Computed values

Within PBE0, SnPtS4 (Pma2) (remark: doubtful: it includes the strain energy of another functional's geometry) is found to have a total energy with respect to the Imma-ordered phase of -23.77 meV/atom.
Within DFT-r2SCAN, SrMn7O12 (Im-3) (-3% biaxial strain in the (001) plane) is found to have a DOS spin polarization near E<sub>F</sub> of 99.75 %, a maximum local spin moment of 3.888 μB, a strain-induced change in total energy of 20.86 meV/atom and an average in-plane normal stress (+ tensile, − compressive) of -10.86 GPa.